Simulation summary

NbSb (space group Cmcm) by r²SCAN -> interband ε2 (3 eV) 16, interband ε2 (5 eV) 14
LaZn₂AlSi (space group Imm2, no. 44) by r²SCAN -> interband ε2 (0.5 eV) 86, interband ε2 (0.75 eV) 44, interband ε2 (1 eV) 35, interband ε2 (1.25 eV) 35, interband ε2 (1.5 eV) 27, interband ε2 (2 eV) 21
Zr2PtGa2 (space group P4/mbm) by r²SCAN -> interband ε2 (0.5 eV) 18, interband ε2 (0.75 eV) 22, interband ε2 (1 eV) 26, interband ε2 (1.25 eV) 26, interband ε2 (1.5 eV) 26, interband ε2 (2 eV) 20
Ge₂SbTe₄ (space group C2/m, no. 12) by r2SCAN+rVV10 -> interband ε2 (0.5 eV) 16, interband ε2 (0.75 eV) 12, interband ε2 (1 eV) 17, interband ε2 (1.25 eV) 23, interband ε2 (1.5 eV) 27, interband ε2 (2 eV) 30
SrPt₂B₂C (space group I4/mmm, no. 139) by r²SCAN -> interband ε2 (0.5 eV) 11, interband ε2 (0.75 eV) 13, interband ε2 (1 eV) 17, interband ε2 (1.25 eV) 20, interband ε2 (1.5 eV) 20, interband ε2 (2 eV) 19
AuBiSb (space group P213) by r2SCAN+rVV10 -> interband ε2 (0.5 eV) 67, interband ε2 (0.75 eV) 38, interband ε2 (1 eV) 33, interband ε2 (1.25 eV) 46, interband ε2 (1.5 eV) 42, interband ε2 (2 eV) 30
HfRhP (space group Pnma, no. 62) by r²SCAN -> interband ε2 (3 eV) 17, interband ε2 (5 eV) 9.6
V₂S (space group P4/nmm, no. 129) by r2SCAN+rVV10 -> interband ε2 (0.5 eV) 93, interband ε2 (0.75 eV) 56, interband ε2 (1 eV) 49, interband ε2 (1.25 eV) 32, interband ε2 (1.5 eV) 22, interband ε2 (2 eV) 18
La₃Ni₂Si₃ (space group Cmcm, no. 63) by r²SCAN -> interband ε2 (0.5 eV) 49, interband ε2 (0.75 eV) 38, interband ε2 (1 eV) 27, interband ε2 (1.25 eV) 23, interband ε2 (1.5 eV) 18, interband ε2 (2 eV) 15
BaIn4Ga3 (space group P4/mmm) by r²SCAN -> interband ε2 (0.5 eV) 108, interband ε2 (0.75 eV) 50, interband ε2 (1 eV) 31, interband ε2 (1.25 eV) 28, interband ε2 (1.5 eV) 24, interband ε2 (2 eV) 27
Ti₂Pd₉Cu (space group P4/mmm, no. 123) by r²SCAN -> interband ε2 (3 eV) 21, interband ε2 (5 eV) 5.9
La₂CuAg₃Sn₄ (space group P-4m2, no. 115) by r²SCAN -> interband ε2 (0.5 eV) 48, interband ε2 (0.75 eV) 27, interband ε2 (1 eV) 20, interband ε2 (1.25 eV) 19, interband ε2 (1.5 eV) 21, interband ε2 (2 eV) 19
V₅Ir (space group Cmmm, no. 65) by r²SCAN -> interband ε2 (3 eV) 26, interband ε2 (5 eV) 10
Y₅RuRh₄ (space group P4/mmm, no. 123) by r²SCAN -> interband ε2 (3 eV) 9.5, interband ε2 (5 eV) 9.7
YNi2B2 (space group C2/c) by r²SCAN -> interband ε2 (3 eV) 11, interband ε2 (5 eV) 6.7
LaSc₂Al₃ (space group P4/mmm, no. 123) by r²SCAN -> interband ε2 (3 eV) 14, interband ε2 (5 eV) 5.8